Computed values

At the r2SCAN+U level, the copper manganese molybdenum oxide Cu2Mn2Mo3O12 in P212121, no. 19 shows a volume per atom of 13.3 A^3/atom.
At the HSE06 level, Si2O3S in C2/m, no. 12 shows a computed VBM–CBM gap of 6.30 eV.
At the r2SCAN+rVV10 level, strontium selenite (SrSeO3) in P21/c, no. 14 shows a net magnetization of 0.00 μB per atom.
At the derived from the study of a defect (r2SCAN, against HSE06's band edges), and from the study of self-trapping (r2SCAN, with the carrier's self-interaction removed) level, a H_i center in monocalcium aluminate (CaAl2O4) in P21/m, no. 11 shows a reaction energy for replacement of a hole by a proton of -0.83 eV.
At the r²SCAN level, AgAl3AsPS2 in Pmc21 shows an E_form of -0.78 eV per atom.
At the r²SCAN level, the barium lead titanium oxide Ba2PbTiO6 in Pc, no. 7 shows a volume per atom of 14.4 A^3/atom.
According to r²SCAN, ScCoO3 perovskite(201) surface (without spin polarization) (remark: may be polar) has a surface energy of 2.07 J/m^2.
At the r2SCAN+U level, NiMgSi2O6 in P21/c, no. 14 shows a bulk modulus B0 of 128 GPa.
According to HSE06, the calcium antimonide Ca2Sb in I4/mmm, no. 139 has a computed minimum vertical gap between the valence and conduction bands of 0.62 eV.
According to PBE0, TaBO4 in I41/amd has an electronic band gap at the PBE0 level of 6.03 eV.
At the r²SCAN level, Heusler TiMnCo2 in Fm-3m shows an RMS Fermi velocity vF,rms of 4.32 10⁵ m/s, an unscreened plasma frequency along a of 3.72 eV, a plasma frequency for light polarized along b of 3.72 eV and an ωp (E ∥ c) of 3.72 eV.
At the r2SCAN+rVV10 level, AlBe2SbTe2(33-1) surface in Cc, no. 9 shows a surface energy of 0.66 J/m^2.